First-principles data

crystal; space group; case; method; remark; result; expt.
HfZrO4; I41/a; (110) surface, 7.2 Å film; PBE; -; ionization energy 5.95 eV; -
GaAlN2; P3m1; (11-20) surface, 7.9 Å film; HSE06@PBE; -; electron affinity 3.30 eV; -
gallium selenide (GaSe); -; neutral missing gallium atom in a sheet, 36-atom supercell; HSE06; -; "theoretical widest gap near the Fermi level 1.357 eV; largest spin moment on one atom 0.040 μB"; -
tetragonal titanium tantalum niobium carbide (TiTaNbC3); I4mm; neutral titanium on the niobium site, 30-atom supercell; PBE; -; density of states within about 0.4 eV of the Fermi level 0.325 states/eV per atom; -
monoclinic Cs4Sb3As2P; Cm; -; PBE; -; volume 46.8 Å³ per atom; -
Ge3Sn; P3m1; (11-20) surface, 6.2 Å film, hydrogen-capped; PET-OMat-S (machine-learned potential); -; surface energy relative to the bulk and H2 molecules 0.262 J/m²; -
ZnCdNi4O8; I-4m2; -; CHGNet 0.3.0 (machine-learned potential); -; elastic Debye temperature 325.0 K; -
titanium sulfide (TiS); -; (11-20) thin film, ~8 Å thick, outermost S replaced by O; r2SCAN; -; theoretical band gap 0.00 eV; -
quartz-type BeF2; P3_121; lithium on the beryllium site, 5.56% Li-doped; PBE; -; "net spin moment of the cell 1 μB; largest spin moment on one atom 0.154 μB"; -
α-SnO; -; ultrathin sheet, 2-layer; rev-vdW-DF2; -; ionization energy 4.77 eV; SnO (P4/nmm): ionisation energy 4.65 eV (film, p-type, measured in air, photoelectron spectroscopy in air)
TiO2; Pnma; neutral O vacancy (2-fold site), 24-atom cell; PBE; -; "mean outward shift of the defect site's first shell of neighbours -0.046 Å; largest shift of a host atom 0.375 Å"; -
PtGe2; Pnnm; (001) surface, 4.4 Å film; PBEsol; -; surface energy 1.19 J/m²; -
Al5GaN4P2; P31m; Pb substituting for Al (3-fold site), 6.67% Pb; PBEsol; doubtful: the moment doesn't fit the electron count, so bands are partly filled on this k-mesh; "net spin moment of the cell 0.776 μB; largest spin moment on one atom 0.111 μB"; -
Ca3MgF8; Pm-3m; -; PBEsol; -; static dielectric constant 9.8; -
GeBi2Sb2Te7; P3m1; S substituting for Te (site 5 of 7), 1 in 21; LDA; doubtful: it includes the strain energy of another functional's geometry; substitution energy -0.26 eV; -
trigonal indium gallium selenide (In3GaSe4); P3m1; zinc on the gallium site, 1 out of 4; optB88-vdW; doubtful: a missing or small moment may come from starting with too little spin, or none; "net spin moment of the cell 0.000 μB; largest spin moment on one atom 0.000 μB"; -